Formula; Case; Method; Remark; Result
non-crystalline Al0.63Hf0.22Ti0.1La0.05O1.66; -; r²SCAN with HSE06's shift; a learned potential made the glass; "calculated Tauc gap 4.307 eV; refractive index at 633 nm 1.876"
non-crystalline Ge21Sb25Se54; -; r²SCAN+rVV10; a learned potential made the glass; "harmonic heat capacity (500 K) 0.278 J/(g K); harmonic heat capacity (600 K) 0.279 J/(g K)"
non-crystalline SiCaOxNy (Si:Ca = 56:44, O:N = 82:18); -; r²SCAN+rVV10; a learned potential made the glass; "Cahill-Pohl minimum thermal conductivity at 300 K 1.1 W/(m K); Cahill-Pohl minimum thermal conductivity at high temperature 1.3 W/(m K); longitudinal speed of sound 6.37 km/s; transverse speed of sound 3.36 km/s"
non-crystalline silicon-nitrogen-hydrogen (40 at.% Si, 50 at.% N and 10 at.% H, density 2.869 g/cm³); -; r²SCAN+rVV10; a learned potential made the glass; pressure -2.9 GPa
amorphous W76Ni24; -; r²SCAN; "a learned potential made the glass; some cells are partly ordered; not converged"; thermopower at 300 K 0.9 μV/K
non-crystalline O0.6Al0.4; S incorporated on the Al site, mean value for the sites sampled; HSE; "this method failed its lab check; a learned potential made the glass"; "transition level above valence band (+3/+1) 1.51 eV; transition level below conduction band (+3/+1) 3.95 eV"
amorphous Al90Si10 oxynitride with 27% N; -; r²SCAN+rVV10; "a learned potential made the glass; this method failed its lab check; its conductivities tend to be low"; Allen-Feldman thermal conductivity (600 K) 1.83 W/(m K)
non-crystalline O0.6667Sn0.3333; Ge incorporated on the Sn site; HSE; "this method failed its lab check; a learned potential made the glass; the carrier often lies away from the defect"; standard deviation over sites of the transition level above valence band (+1/0) 0.15 eV
non-crystalline O0.75W0.25; Ag at an interstitial site, mean value for the sites sampled; HSE; "this method failed its lab check; a learned potential made the glass; the carrier often lies away from the defect"; "transition level above valence band (+3/+2) 1.48 eV; transition level below conduction band (+3/+2) 2.29 eV; transition level above valence band (+1/0) 3.31 eV; transition level below conduction band (+1/0) 0.45 eV; transition level above valence band (0/-1) 3.49 eV; transition level below conduction band (0/-1) 0.28 eV"
non-crystalline O0.6Ga0.4; O self-interstitial; HSE; "this method missed its lab check; a learned potential made the glass; only 3 of 6 sites gave a value"; standard deviation over sites of the vertical level above valence band (charge 0 to +1) 0.24 eV
amorphous Si36Al35Y29 oxide; -; r²SCAN+rVV10; a learned potential made the glass; "Cahill-Pohl minimum thermal conductivity at 300 K 1.1 W/(m K); Cahill-Pohl minimum thermal conductivity at high temperature 1.3 W/(m K); longitudinal speed of sound 6.22 km/s; transverse speed of sound 3.43 km/s"
non-crystalline AlSiBMgOxNy (Al:Si:B:Mg = 38:31:16:15, O:N = 70:30); -; r²SCAN+rVV10; a learned potential made the glass; "harmonic heat capacity (100 K) 0.239 J/(g K); harmonic heat capacity (150 K) 0.407 J/(g K); harmonic heat capacity (200 K) 0.555 J/(g K); harmonic heat capacity (250 K) 0.680 J/(g K); harmonic heat capacity (300 K) 0.783 J/(g K); harmonic heat capacity (400 K) 0.934 J/(g K)"